reaction between adsorbed Al(CH₃CH(CH₂)CH₃)3F and adsorbed RuF₄ that produces adsorbed Al(CH₃CH(CH₂)CH₃)2F and adsorbed Ru(CH₃CH(CH₂)CH₃)F₄ on RuAl(110) terminated by aluminum and ruthenium; rev-vdW-DF2 (remark: the barrier may be too low, as DFT didn't follow the whole path); Al–C distance in the transition state, breaking bond: 2.21 Å; C-Ru bond length in the transition state (forming bond): 2.46 Å; ν‡ (magnitude of the imaginary frequency, fixed slab): 230 cm^-1; net QTAIM charge on the adsorbate in the transition state: -2.61 e; ZPE correction to the forward barrier: 0.04 eV
the reaction Al(CH3CH(CH2)CH3)3* → Al(CH3CH(CH2)CH3)2* + CH3CH(CH2)CH3* on Al/Ni-terminated NiAl(110) precovered with 2.4 Me-amd per nm², 1.64 nm² cell, Me-amd: N,N'-dimethylacetamidinate; rev-vdW-DF2 (remark: the layer rearranges into a higher form than its reference, and a lower one may exist); Al–C distance in the transition state, breaking bond: 2.57 Å; ν‡ (magnitude of the imaginary frequency, fixed slab): 34 cm^-1; net QTAIM charge on the adsorbate in the transition state: -0.28 e; ZPE correction to the forward barrier: 0.05 eV